compound; method; lowest ω_opt(Γ) (< 0 if imaginary) [cm⁻¹]
hexagonal close-packed ruthenium; DFT (PBEsol); 201.4